First-principles data

crystal & case & method & remark & Eth (thermochemical, 0 K) [eV] \\
\hline
dissociative electron capture by gaseous H2S2 to give HSS + H⁻ & parent molecule: disulfane & CCSD(T)//ωB97X-D3(BJ) & not checked against measurements & 2.38 \\